First-principles data

r²SCAN on r²SCAN+rVV10 geometries gives reacted ClF3 (split into ClFO (with O from the slab, with no bond to the surface) and 2 × F (on Si)) on SiO2 (amorphous, dried, strained and exposed Si, free OH: 1.4/nm²) (θ = 0.69 nm⁻²) (remark: one small patch, and a learned potential made the glass; the surface is metastable, as it has a lower form; other products may be lower) a ΔE_vac relative to the adsorbate-free surface of -0.26 eV.